DFT results

PET-MAD-S 1.6 (machine-learned potential) gives Rb₄CdP₂ (R-3m, #166) (remark: without LO-TO splitting) a top zone-centre optical mode of 339 1/cm.
r2SCAN gives PbRe2O6 (P-31m) (remark: doubtful) a largest local spin magnetic moment μ_spin of 1.224 μ_B.